Cu₂AgCsI₄ (I222) / r²SCAN+rVV10 / ΔE(VB1–VB2) 0.42 eV